Calculations on Cs2Fe2O3 (space group I213) with DFT-r2SCAN yield a magnetization M of 0.00 μB/atom.
Calculations on orthorhombic Fe1 La4 Mn3 Si4 (space group Pmm2, orthorhombic) (-1.5% equibiaxial strain in (001)) with DFT-PBEsol yield a magnetization M of 0.46 μB/atom.